Calculated properties

- pristine Mo(110) compared with an amorphous Si3N4 surface carrying 4.3 NH2 and 4.3 NH groups per nm², initial uptake of MoCl5 after the inhibitor tris(dimethylamino)(methyl)silane (100 Pa; a full layer wherever it stays), at 10 Pa precursor: transition-state theory on rev-vdW-DF2//r²SCAN+rVV10 (no better than guessing on published processes) (remark: this method missed its lab check on sticking probabilities; first steps on ideal surfaces, not a film's selectivity; one patch of a glass that a learned potential made; the limits are for a further step that takes 1 s or no time; the slab has a lower form; this approach missed its lab check on selectivity; uptake on Mo(110) may be too high; uptake on Si3N4 may be too high) lower bound on the base-10 logarithm of the uptake rate on Mo(110) relative to Si3N4 at 400 °C -0.8, upper limit of log10 of the uptake rate on Mo(110) over that on Si3N4 at 400 °C 0.5